* Ba₂ZnN₂ (No. 139): BSE on r2SCAN N K-edge linear dichroism 1.33 Mb, BSE depth of the lowest-energy N K-edge XAS peak below the CBM 0.0 eV
* cesium nitrate (No. 59): BSE on r2SCAN N K-edge linear dichroism 21.18 Mb, BSE depth of the lowest-energy N K-edge XAS peak below the CBM 6.7 eV
* SrSiN₂ (No. 14): BSE on r2SCAN N K-edge linear dichroism 1.56 Mb, BSE depth of the lowest-energy N K-edge XAS peak below the CBM 1.0 eV